With rev-vdW-DF2, we obtain for the reaction Rh(acac)(cod)* → Rh(cyclo[CH2CH2CHCHCH2CHCHCH])(acac)* + H* on Rh(111) precovered with 5.1 H per nm² (1.57 nm² cell, acac: acetylacetonate, cod: 1,5-cyclooctadiene) (remark: this method missed its lab check on clean surfaces' barriers; it binds differently on the clean surface) an energy of the transition state less that on the clean surface, both relative to the gas of 0.21 eV.
With optB88-vdW//rev-vdW-DF2, we obtain for the reaction Mo(CH2CHCH2)Cp(CO)2* → MoCp(CO)2* + CH2CHCH2* on Mo(110) precovered with 1.1 (Cp) per nm² (1.75 nm² cell) (remark: the same calculation in rev-vdW-DF2 missed its lab check on clean surfaces' barriers; the saddle has no imaginary mode on a rigid slab; the clean surface's value is doubtful) an energy of the transition state less that on the clean surface, both relative to the gas of -0.04 eV.
With rev-vdW-DF2, we obtain for the reaction Ru(C6H6)(tmm)* → Ru(CH2C(CH)CH2)(C6H6)* + H* on Ru(0001) precovered with 12.6 O per nm² (1.59 nm² cell, tmm: trimethylenemethane) (remark: this method missed its lab check on clean surfaces' barriers; the barrier may be too low, as DFT didn't follow the whole path; it binds differently on the clean surface; the clean surface's cell may differ in width) an energy of the transition state less that on the clean surface, both relative to the gas of 1.25 eV.